First-principles data

[r2SCAN+rVV10] Ga2S (gallium(I) sulfide) in P63/mmc, hexagonal, (10-12)-oriented surface: surface energy γ = 0.3 J/m²